Computed values

hexagonal barium strontium chloride Ba2SrCl6 in P-62m was studied in rSCAN (remark: doubtful: it includes the strain energy of another functional's geometry), where its mixing energy relative to BaCl2 and SrCl2 in the P-62m structure equals -5.560 meV per atom.